First-principles data

CuAl2 [I4/mcm], Al on Cu's site
functional: PBEsol + dilute-defect thermodynamics
remark: not checked against measurements
effective defect formation energy E$_f$,eff from the local Arrhenius slope of concentration at 300 °C, stoichiometric compound: 0.68 eV
E$_f$^eff (300 °C, 0.2 at.% excess Al): 0.00 eV
E$_f$^eff (300 °C, 0.2 at.% excess Cu): 1.37 eV

AlPt [P2$_1$3], Pt self-interstitial ($\mathrm{Pt_{i}}$), in an interstitial hole (non-split), lowest formation energy among the sites found
functional: PBEsol + dilute-defect thermodynamics
remark: not checked against measurements
effective defect formation energy E$_f$,eff from the local Arrhenius slope of concentration at 300 °C, stoichiometric compound: 4.14 eV
E$_f$^eff (300 °C, 0.2 at.% excess Al): 5.29 eV
E$_f$^eff (300 °C, 0.2 at.% excess Pt): 3.36 eV

ScAl [Pm-3m], Sc vacancy
functional: RPBE + dilute-defect thermodynamics
remark: the same calculation in r2SCAN missed its lab check on diffusion in compounds
effective defect formation energy E$_f$,eff from the local Arrhenius slope of concentration at 300 °C, stoichiometric compound: 0.63 eV
E$_f$^eff (300 °C, 0.2 at.% excess Al): 0.11 eV
E$_f$^eff (300 °C, 0.2 at.% excess Sc): 0.98 eV

Al$_2$La [Fd-3m], La on the Al site ($\mathrm{La_{Al}}$)
functional: PBEsol + dilute-defect thermodynamics
remark: not checked against measurements
effective defect formation energy E$_f$,eff from the local Arrhenius slope of concentration at 300 °C, stoichiometric compound: 1.95 eV
E$_f$^eff (300 °C, 0.2 at.% excess Al): 3.43 eV
E$_f$^eff (300 °C, 0.2 at.% excess La): 0.00 eV

niobium trialuminide [I4/mmm], Al on the Nb site ($\mathrm{Al_{Nb}}$), D0_22 structure
functional: PBEsol + dilute-defect thermodynamics
remark: not checked against measurements
effective defect formation energy E$_f$,eff from the local Arrhenius slope of concentration at 300 °C, stoichiometric compound: 2.65 eV
E$_f$^eff (300 °C, 0.2 at.% excess Al): 0.32 eV
E$_f$^eff (300 °C, 0.2 at.% excess Nb): 4.39 eV

niobium disilicide [P6$_2$22], Si on the Nb site ($\mathrm{Si_{Nb}}$)
functional: RPBE + dilute-defect thermodynamics
remark: not checked against measurements
effective defect formation energy E$_f$,eff from the local Arrhenius slope of concentration at 300 °C, stoichiometric compound: 3.08 eV
E$_f$^eff (300 °C, 0.2 at.% excess Nb): 6.34 eV
E$_f$^eff (300 °C, 0.2 at.% excess Si): -0.01 eV

Al2Ca [Fd-3m], Al vacancy
functional: r²SCAN + dilute-defect thermodynamics
remark: this method missed its lab check on diffusion in compounds
effective defect formation energy E$_f$,eff from the local Arrhenius slope of concentration at 300 °C, stoichiometric compound: 1.34 eV
E$_f$^eff (300 °C, 0.2 at.% excess Al): 1.79 eV
E$_f$^eff (300 °C, 0.2 at.% excess Ca): 0.68 eV

trinickel silicide [Pm-3m], Ni-site vacancy ($\mathrm{V_{Ni}}$)
functional: PBEsol + dilute-defect thermodynamics
remark: the same calculation in r2SCAN missed its lab check on diffusion in compounds; uses lower magnetic states in which it wasn't relaxed
effective defect formation energy E$_f$,eff from the local Arrhenius slope of concentration at 300 °C, stoichiometric compound: 1.58 eV
E$_f$^eff (300 °C, 0.2 at.% excess Ni): 1.88 eV
E$_f$^eff (300 °C, 0.2 at.% excess Si): 1.29 eV

rhodium aluminide [Pm-3m], Al self-interstitial ($\mathrm{Al_{i}}$), near-⟨1-10⟩ Al-Rh split interstitial on the Rh site
functional: PBEsol + dilute-defect thermodynamics
remark: not checked against measurements
effective defect formation energy E$_f$,eff from the local Arrhenius slope of concentration at 300 °C, stoichiometric compound: 7.95 eV
E$_f$^eff (300 °C, 0.2 at.% excess Al): 7.02 eV
E$_f$^eff (300 °C, 0.2 at.% excess Rh): 8.91 eV

hafnium monosilicide [Pnma], Hf-site vacancy ($\mathrm{V_{Hf}}$)
functional: r²SCAN + dilute-defect thermodynamics
remark: this method missed its lab check on diffusion in compounds
effective defect formation energy E$_f$,eff from the local Arrhenius slope of concentration at 300 °C, stoichiometric compound: 2.26 eV
E$_f$^eff (300 °C, 0.2 at.% excess Hf): 4.52 eV
E$_f$^eff (300 °C, 0.2 at.% excess Si): 0.53 eV

ruthenium monosilicide [Pm-3m], Ru on the Si site ($\mathrm{Ru_{Si}}$)
functional: r²SCAN + dilute-defect thermodynamics
remark: not checked against measurements
effective defect formation energy E$_f$,eff from the local Arrhenius slope of concentration at 300 °C, stoichiometric compound: 4.51 eV
E$_f$^eff (300 °C, 0.2 at.% excess Ru): 3.62 eV
E$_f$^eff (300 °C, 0.2 at.% excess Si): 5.41 eV

AlZr$_3$ [Pm-3m], Zr on the Al site ($\mathrm{Zr_{Al}}$)
functional: RPBE + dilute-defect thermodynamics
remark: not checked against measurements
effective defect formation energy E$_f$,eff from the local Arrhenius slope of concentration at 300 °C, stoichiometric compound: 0.79 eV
E$_f$^eff (300 °C, 0.2 at.% excess Al): 1.58 eV
E$_f$^eff (300 °C, 0.2 at.% excess Zr): 0.00 eV

dipalladium silicide [P-62m], Si-site vacancy ($\mathrm{V_{Si}}$), Wyckoff multiplicity 1, site symmetry -62m
functional: PBEsol + dilute-defect thermodynamics
remark: the same calculation in r2SCAN missed its lab check on diffusion in compounds; the crystal distorts easily, so it may depend on the cell
effective defect formation energy E$_f$,eff from the local Arrhenius slope of concentration at 300 °C, stoichiometric compound: 1.92 eV
E$_f$^eff (300 °C, 0.2 at.% excess Pd): 0.74 eV
E$_f$^eff (300 °C, 0.2 at.% excess Si): 2.72 eV

AlCu$_3$ [Pmmn], Cu-site vacancy ($\mathrm{V_{Cu}}$), mult. 4, site sym. m.., cell with a < b
functional: RPBE + dilute-defect thermodynamics
remark: the same calculation in r2SCAN missed its lab check on diffusion in compounds
effective defect formation energy E$_f$,eff from the local Arrhenius slope of concentration at 300 °C, stoichiometric compound: 0.91 eV
E$_f$^eff (300 °C, 0.2 at.% excess Al): 0.85 eV
E$_f$^eff (300 °C, 0.2 at.% excess Cu): 0.98 eV

Al$_3$Ni [Pnma], Ni on the Al site ($\mathrm{Ni_{Al}}$), Wyckoff multiplicity 8, site symmetry 1
functional: PBEsol + dilute-defect thermodynamics
remark: not checked against measurements
effective defect formation energy E$_f$,eff from the local Arrhenius slope of concentration at 300 °C, stoichiometric compound: 1.05 eV
E$_f$^eff (300 °C, 0.2 at.% excess Al): 2.46 eV
E$_f$^eff (300 °C, 0.2 at.% excess Ni): 0.00 eV

zirconium trialuminide [Pm-3m], Zr on the Al site ($\mathrm{Zr_{Al}}$)
functional: RPBE + dilute-defect thermodynamics
remark: not checked against measurements
effective defect formation energy E$_f$,eff from the local Arrhenius slope of concentration at 300 °C, stoichiometric compound: 0.77 eV
E$_f$^eff (300 °C, 0.2 at.% excess Al): 1.55 eV
E$_f$^eff (300 °C, 0.2 at.% excess Zr): 0.00 eV